DFT results

LuGeS (P4/nmm) by r²SCAN → ab-plane electron-phonon resistivity at room temperature 14.25 μΩ cm, phonon-induced electrical resistivity in the c direction at room temperature 258.3 μΩ cm, electron-phonon interaction constant lambda 0.569, electron mean free path at room temperature 7.720 nm
cobalt palladium silicide (CoPd2Si6) (P-3m1), at the lattice parameters of CoNi2Si6 by r²SCAN → ab-plane electron-phonon resistivity at room temperature 9.772 μΩ cm, phonon-induced electrical resistivity in the c direction at room temperature 14.50 μΩ cm, electron-phonon interaction constant lambda 0.249, electron mean free path at room temperature 20.79 nm
zirconium nickel antimonide (ZrNi2Sb) (P63/mmc) by r²SCAN → ab-plane electron-phonon resistivity at room temperature 45.71 μΩ cm, phonon-induced electrical resistivity in the c direction at room temperature 155.1 μΩ cm, electron-phonon interaction constant lambda 0.554, electron mean free path at room temperature 3.825 nm
intermetallic HfMo3 (P4/mmm) by r²SCAN → ab-plane electron-phonon resistivity at room temperature 6.900 μΩ cm, phonon-induced electrical resistivity in the c direction at room temperature 7.019 μΩ cm, electron-phonon interaction constant lambda 0.367, electron mean free path at room temperature 10.96 nm
CaLu2Au3 (P4/mmm) by r²SCAN → ab-plane electron-phonon resistivity at room temperature 14.10 μΩ cm, phonon-induced electrical resistivity in the c direction at room temperature 26.03 μΩ cm, electron-phonon interaction constant lambda 0.374, electron mean free path at room temperature 7.917 nm
lanthanum zinc nitride (La3ZnN) (P4/mmm) by r²SCAN → ab-plane electron-phonon resistivity at room temperature 58.76 μΩ cm, phonon-induced electrical resistivity in the c direction at room temperature 114.6 μΩ cm, electron-phonon interaction constant lambda 1.219, electron mean free path at room temperature 2.226 nm
MgSc2InN (P4/mmm) by PBEsol (remark: doubtful) → ab-plane electron-phonon resistivity at room temperature 37.51 μΩ cm, phonon-induced electrical resistivity in the c direction at room temperature 44.88 μΩ cm, electron-phonon interaction constant lambda 0.079, electron mean free path at room temperature 24.29 nm
hafnium zirconium nitride (HfZrN2) (I41/amd) by r²SCAN → ab-plane electron-phonon resistivity at room temperature 15.04 μΩ cm, phonon-induced electrical resistivity in the c direction at room temperature 20.55 μΩ cm, electron-phonon interaction constant lambda 0.867, electron mean free path at room temperature 4.613 nm
tantalum iridium germanide (TaIrGe) (P-6m2), at the lattice parameters of HfIrGe by r²SCAN → ab-plane electron-phonon resistivity at room temperature 43.62 μΩ cm, phonon-induced electrical resistivity in the c direction at room temperature 37.76 μΩ cm, electron-phonon interaction constant lambda 0.253, electron mean free path at room temperature 8.822 nm
TiW2Al2 (P4/mbm) by r²SCAN → ab-plane electron-phonon resistivity at room temperature 63.30 μΩ cm, phonon-induced electrical resistivity in the c direction at room temperature 38.59 μΩ cm, electron-phonon interaction constant lambda 0.289, electron mean free path at room temperature 5.505 nm
CV2 (P-3m1) by r²SCAN → ab-plane electron-phonon resistivity at room temperature 24.73 μΩ cm, phonon-induced electrical resistivity in the c direction at room temperature 20.37 μΩ cm, electron-phonon interaction constant lambda 0.171, electron mean free path at room temperature 11.00 nm
tantalum nitride (Ta4N3) (I4/mmm) by PBEsol → ab-plane electron-phonon resistivity at room temperature 23.00 μΩ cm, phonon-induced electrical resistivity in the c direction at room temperature 29.64 μΩ cm, electron-phonon interaction constant lambda 0.692, electron mean free path at room temperature 4.717 nm